First-principles data

a-InGaZnO4 with OH coverage of 6.9 nm⁻², O atom (in C5H8InO3; bonded to C and In; one of 2 alike) of the adsorbed product of the step O-In(acac)2* + H2O → O-In(OH)(acac)* + Hacac (earlier: In(acac)3 binds at O-H and loses acac as Hacac), adsorbed at a surface density of 0.86 × 10¹⁴ per cm² by r2SCAN+rVV10 (remark: one small patch, and a learned potential made the glass; the surface is metastable, as it has a lower form; the product may have lower forms) -> perpendicular height above the outermost heavy atom of the adsorbate-free substrate 0.5 Å
clean AlN(10-10), F atom (in F4Mo; bonded to Mo, and to Al of the surface; F-Mo 2.17 Å, F-surface Al 1.79 Å; one of 2 alike) of reacted MoF6 (split into F4Mo (on Al and N) and 2 × F (on Al)), adsorbed at a surface density of 1.08 × 10¹⁴ per cm² by r2SCAN+rVV10 (remark: other products may be lower) -> perpendicular height above the outermost heavy atom of the adsorbate-free substrate 1.7 Å
Mo(110) surface with a 1/2 ML (2×1) oxygen overlayer in threefold sites, Cl atom (bonded to W; Cl-W 2.29 Å) of intact adsorbed WCl5, adsorbed at a surface density of 0.89 × 10¹⁴ per cm² by r2SCAN+rVV10 (remark: partly dissociated, with a bond stretched by over 18%; at best metastable, as a reacted form is lower) -> perpendicular height above the outermost heavy atom of the adsorbate-free substrate 2.7 Å
bare (100)-oriented germanium surface with asymmetric dimers in a primitive (2×2) pattern, O atom (bonded to C; O-C 1.14 Å; one of 5 alike) of intact adsorbed dicobalt hexacarbonyl tert-butylacetylene, adsorbed at a surface density of 0.78 × 10¹⁴ per cm² by r2SCAN+rVV10 (remark: partly dissociated, with a bond stretched by over 18%) -> perpendicular height above the outermost heavy atom of the adsorbate-free substrate 4.6 Å
clean monoclinic HfO2(001) surface, F atom (bonded to 2 Hf of the surface; F-surface Hf 2.06 to 2.16 Å) of reacted ClF3 (split into ClF (on O) and 2 × F (on Hf)), adsorbed at a surface density of 0.95 × 10¹⁴ per cm² by r2SCAN+rVV10 (remark: the surface is metastable, as it has a lower form; other products may be lower) -> perpendicular height above the outermost heavy atom of the adsorbate-free substrate 0.4 Å